DFT results

r2SCAN meta-GGA gives a vacancy of Hf next to a vacancy of O in monoclinic HfO2 [P21/c] (charge -2, on the O site with 3 Hf at 2.04 to 2.14 Å, atom: Hf with 6 O at 1.92 to 2.25 Å, 2.3 Å from the defect) a ground-state Bader charge of Hf of 2.59 e and a Bader charge difference Δq of Hf (defective minus pristine crystal) of -0.06 e. r2SCAN on r2SCAN+rVV10 geometries gives a Hf atom (in C13H17Hf; bonded to 11 C, and to O of the surface) of the adsorbed product of the step O-H* + Hf(MeCp)2Me(OMe) → O-Hf(MeCp)2Me* + MeOH on α-cristobalite SiO2(101) with 4.9 single silanols per nm² (coverage 0.61 per nm²) (remark: the product may have lower forms) a ground-state Bader charge of Hf of 2.22 e, a Q_Bader of Hf (final state, incl. core-hole charge) of 2.13 e and a Bader electrons gained by the adsorbate upon core-hole creation (overestimates the charge transfer) of 0.17.